Computed values

transition-state theory on r2SCAN+rVV10 run on one Mn atom adsorbed on the Cu(110) slab with an applied equibiaxial tensile strain of 3% (remark: not checked against measurements; the adatom is metastable, as it's lower once it enters or rearranges the surface; the prefactor is assumed, and may be tenfold off) finished: rate per path of exchange with a surface atom (25 °C) = 6.4e+07 s⁻¹, rate per path of exchange with a surface atom (100 °C) = 5e+08 s⁻¹, rate per path of exchange with a surface atom (250 °C) = 5.2e+09 s⁻¹, rate per path of exchange with a surface atom (400 °C) = 1.9e+10 s⁻¹
DFT-HSE06 run on GaN, Mg_{Ga}–V_{Ga} complex, net spin 3 μB at charge -1 and 2 μB at charge -2 (remark: the spin is unsure; the pair isn't bound at some charges) finished: transition level above valence band (-1/-2) = 1.67 eV, transition level below conduction band (-1/-2) = 1.54 eV
r2SCAN with half a core hole run on amorphous InGaZnO4 of low density (5.53 g/cm³), O atom (neighbours In at 2.08 Å (which has 6 O), In at 2.12 Å (5 O), In at 2.22 Å (6 O)), defect-free, quenched sample 5, 1 eV broadening, energy scale calibrated to ZnO's measured peak (remark: not checked against measurements; a learned potential made the glass) finished: peak cross-section of the O K-edge absorption (1st of 3 peaks) = 1.25 Mb, peak cross-section of the O K-edge absorption (2nd of 3 peaks) = 1.04 Mb, peak cross-section of the O K-edge absorption (3rd of 3 peaks) = 0.55 Mb
r2SCAN on HSE06 geometries run on GaP, O_{P}–S_{P} complex, charge +1, spin 1/2, about Cs symmetry, nucleus: Ga with 4 P at 2.35 to 2.36 Å, 3.93 Å from the atom with the most spin, mean of 2 alike (remark: this charge is never the stable one) finished: net spin on the atom (in its Voronoi cell) = 0.021 electrons
r2SCAN+rVV10 run on HfS2(P-3m1):Nb_Hf 4.17%, 6.2×10²⁰ cm⁻³, bulk layered crystal, periodic array of neutral dopants, at the undoped r2SCAN+rVV10 lattice, site symmetry 2/m (remark: not checked against measurements; another form is close in energy, and other methods may prefer it) finished: mean linear lattice strain if the cell were freed = -0.123 %, lattice strain along c if the cell were freed = -0.009 %, lattice strain perpendicular to c if the cell were freed = -0.180 %, linear lattice strain per dopant density = -1.98 Å³, computed change in the band gap from the dopants' lattice strain alone = -0.013 eV
r2SCAN+rVV10 run on Si0.5Ge0.5(100)-2×1 with one Cl saturating the dangling bond of each dimer atom, etch step (*Si)GeCl3 + *Si-Cl → *Si-*Si + GeCl4(g), where the two that stay were already bonded before the step (GeCl4 leaving, with a neighbour's Cl; once the site has reacted with 2 HCl), at the Ge that starts bonded to Cl at 2.15, Cl at 2.15, Cl at 2.15 and Si at 2.43 Å, whose 2.43 Å bond breaks, 1.22 nm² cell (remark: includes the strain of a crowded layer; its k-points omit Γ, so the gap may be too wide; one random arrangement of the alloy) finished: highest occupied level of the slab (before the step, relative to vacuum) = -6.34 eV, lowest unoccupied level of the slab (before the step, relative to vacuum) = -4.75 eV
r2SCAN+rVV10 run on boron-doped amorphous silica (4 B per 15 Si, Si30B8O72 supercell), reaction B-O + H2 → B-H + H-O of one molecule with one B-O bond, at one 1.37 Å bond picked for a low transition state, with the attacked B bonded to 3 O, and the leaving O to 1 B and 1 Si at an angle of 124° to the bond, in the product (remark: the glass is a bond-switching model) finished: Bader charge of the attacked B = 2.27 e, Bader charge of the leaving O = -1.45 e, Bader charge of the molecule's attacking H = -0.64 e, Bader charge of the transferred H = 0.66 e
CCSD(T)//PBE0-D3(BJ) run on the gas-phase reaction ZrCl3(O2CH) → ZrCl3 + O2CH (remark: not checked against measurements; a large T1 diagnostic; the program warned about an electronic state) finished: bond dissociation enthalpy at 298 K = 517.1 kJ/mol
rev-vdW-DF2//r2SCAN+rVV10 run on bare Al(111) surface, reaction CCTBA → CO* + C11H10Co2O5* (dissociative adsorption), 1.10 nm² cell (remark: not checked against measurements) finished: reaction energy (from the separated reactants to the product) = -0.45 eV, reaction energy (from the separated reactants to the product, at the best site found) = -0.75 eV
harmonic transition-state theory on optB88-vdW//rev-vdW-DF2 run on reaction Al(N(CH3)2)3* → Al(N(CH3)2)2* + N(CH3)2* on Al-terminated θ-CuAl2(001) precovered with 2.2 acac per nm², 1.83 nm² cell, acac: acetylacetonate (remark: the same calculation in rev-vdW-DF2 missed its lab check on clean surfaces' barriers; the surface itself rearranges; the layer rearranges into a higher form than its reference, and a lower one may exist; the layer has a lower arrangement that the search missed; may be too fast, as any rise to the separated fragments isn't counted) finished: log10 of the forward rate constant in s⁻¹ (200 °C) = -4.7, log10 of the forward rate constant in s⁻¹ (300 °C) = -1.6, log10 of the forward rate constant in s⁻¹ (400 °C) = 0.6
HSE06 on r2SCAN geometries run on In-Ga-O in the amorphous phase (In:Ga at. ratio 1:5), Ga atom (bonded to 4 O; 3.90 Å from the defect) at an O vacancy (charge 0; the missing O was bonded to 2 In and 2 Ga; nearest metals Ga at 1.0 Å, Ga at 2.2 Å, In at 2.2 Å, In at 2.8 Å and Ga at 3.2 Å) (remark: such values missed their lab check; a learned potential made the glass; the sign means little, as η is near 1) finished: quadrupole coupling C_Q of ⁷¹Ga = -23.3 MHz
DD-PBE0 on HSE06 geometries run on 3C-SiC (F-43m, cubic), Au_{Si}, 3C polytype, charge +2, spin 1/2, about C3v symmetry, nucleus: Au with 4 C at 2.09 to 2.10 Å, part of the defect, 2.1 Å from the atom with the most spin finished: net spin on the atom (in its Voronoi cell) = 0.176 electrons